According to r²SCAN, RbGaCr2O8 (space group C2/m) has an electron effective mass along b of 2.7 mₑ, an electron effective mass at 2° from the a axis of 3.2 mₑ and a m$_e$* (2° from c*) of 26 mₑ.